Computed values

At the rVV10 level, Sc2CF2 in P-3m1 shows a bulk modulus B_0 of 81 GPa.

At the hybrid DFT (HSE06) level, ordered In0.5Al0.5S in C2/c (on the lattice of InAlSe2) shows a computed direct gap E_g,dir of 1.481 eV.

According to DFT-LDA, Ti2SiAsTe2 in P-4m2 has an enthalpy of formation of -0.70 eV per atom.

According to DFT (PBEsol), Ca2AsI in R-3m has a Voigt–Reuss–Hill shear modulus of 21.15 GPa, a Young's modulus (Voigt–Reuss–Hill average) of 52.54 GPa, an elastic stiffness coefficient c11 of 69.73 GPa, an elastic stiffness coefficient c12 of 20.18 GPa and an elastic stiffness coefficient c13 of 19.22 GPa.

According to HSE12s, In3ZrHf2Mg6 in C2/m has a DOS near E_F (about ±0.4 eV) of 0.372 states/eV per atom and a ΔH_mix relative to Mg2HfIn (P4/mmm) and Mg2ZrIn (P4/mmm) of -0.312 meV/atom.

According to HSE06+D3(BJ), RhAuF4 in Cmmm (remark: doubtful) has a hole effective mass (harmonic mean over directions) of 2.280 m0.

According to SOGGA, AlAu2Ag in P6_3/mmc has a DOS near E_F (about ±0.2 eV) of 0.331 states/eV per atom.

According to rev-vdW-DF2, SnTi in I4/mmm has a volume per atom of 22.2 Å3/atom.

According to hybrid DFT (HSE06), Al2InSc2N5 in C2/m (+2% biaxial strain in the (001) plane, other dimensions held) has a computed band gap of 2.94 eV.

At the PET-MAD-S 1.6 (machine-learned potential) level, Cu5Rh in Cmmm shows a Voigt–Reuss–Hill shear modulus of 59.02 GPa, a Young's modulus (Voigt–Reuss–Hill average) of 156.5 GPa, a Poisson's ratio ν_H in the Hill approximation of 0.325, a v_L (polycrystal) of 4.837 km/s, a transverse elastic wave velocity in the polycrystal of 2.461 km/s and an elastic Debye temperature θ_D of 359.2 K.

According to r2SCAN+rVV10, ordered PtS1.5Se0.5 in Pm has an avg. NN distance at the Pt site (6 neighbors) of 2.421 angstrom.

At the rev-vdW-DF2 level, In2YNaCl6 in R3 (remark: doubtful) shows a hole effective mass (harmonic mean over directions) of 1.763 m0.

According to PET-MAD-S 1.6 (machine-learned potential), Pd2Cu3In in P-62m has a minimum optical phonon frequency ω_min at the Γ point (imaginary modes negative) of 63.36 cm⁻¹.

According to DFT (PBEsol), CdPb4STe4 in R-3m has a cell parameter a of 4.420 angstrom, a unit cell dimension c of 53.91 angstrom, a theoretical density of 8.105 g cm⁻³ and an average nearest-neighbor distance ⟨d_NN⟩ of 3.080 angstrom.

According to DFT (r2SCAN), IrSbP in P21/c (-1.5% biaxial strain in the (001) plane) has a cell parameter a of 6.151 angstrom, a unit cell dimension b of 6.099 angstrom, a unit cell dimension c of 6.290 angstrom, a theoretical density of 10.46 g cm⁻³, an average nearest-neighbor distance ⟨d_NN⟩ of 2.400 angstrom and a minimum first-shell coordination distance d_min of P of 2.335 angstrom.

At the DFT-LDA level, TaCs2OBrCl4 in I4mm shows a hole effective mass (harmonic mean over directions) of 0.925 m0 and a ΔH_mix relative to Cs2TaOCl5 (I4mm) and Cs2TaOBr5 (I4mm) of 1.653 meV/atom.

At the DFT (r2SCAN) level, AgCd2InS4 in I-42m (-1.5% biaxial strain in the (001) plane) (remark: doubtful) shows a low-frequency dielectric constant of 9.3.

At the hybrid DFT (HSE06) level, MgNiCuZn in F-43m (at 2.5 GPa) (remark: without LO-TO splitting) shows a top zone-centre optical mode of 308 cm⁻¹.

At the DFT (r2SCAN) level, RbKTl2Cl4 in P2/m shows a computed band gap of 4.00 eV.

At the DFT (r2SCAN) level, W3Ta in Immm shows a cell parameter a of 3.194 angstrom, a unit cell dimension b of 4.517 angstrom, a unit cell dimension c of 9.051 angstrom, a theoretical density of 18.63 g cm⁻³, an average nearest-neighbor distance ⟨d_NN⟩ of 2.750 angstrom and a minimum first-shell coordination distance d_min of Ta of 2.766 angstrom.

According to DFT (PBEsol), YScAg2 in P4/mmm has a bulk modulus B_0 of 82 GPa.

According to DFT (PBEsol), ordered Na0.5K1.5S in P-4m2 has a m_e* of 0.34 m0.

At the AK13 level, Ni4Ti2ZrHfGe4 in Pm (+1.12% shear strain between [010] and [001]) shows a computed direct gap E_g,dir of 0.738 eV.

According to MACE-MPA-0 (machine-learned potential), BaPtAl3 in I4mm (on the lattice of BaPtSi3) has a minimum optical phonon frequency ω_min at the Γ point (imaginary modes negative) of 78.45 cm⁻¹.

According to DFT (PBEsol), AuCuLu10 in I4/mmm (+2.4% uniaxial strain along [001], other dimensions held) (remark: without LO-TO splitting) has a top zone-centre optical mode of 117 cm⁻¹.

According to DFT (PBEsol), Hg4BeS3Te2 in R3m has a minimum optical phonon frequency ω_min at the Γ point (imaginary modes negative) of 18.83 cm⁻¹.

According to BEEF-vdW, Sc2BN3 in C2/m has an enthalpy of formation of -0.97 eV per atom.

At the MS-B86bl level, Cd2HgMgS4 in Pmm2 shows a computed band gap of 1.29 eV.

At the DFT (r2SCAN) level, Al2Pt3La in P6/mmm shows a volume per atom of 18.2 Å3/atom.

At the DFT (r2SCAN) level, Cs2Ag2ZnHgSe4 in C222 shows a m_e* of 0.19 m0.

At the GW (G₀W₀@HSE06) level, C40 CrSi2 in P6_222 (+1.5% uniaxial strain along [11-20]) shows a computed direct gap E_g,dir of 1.026 eV. Experimentally, unstrained CrSi2 (P6222) has a smallest direct gap of 0.67 eV (optical absorption).

According to rMS-RPBEl, ordered InAs0.5Sb0.5 in P4/nmm has a DOS near E_F (about ±0.2 eV) of 0.376 states/eV per atom.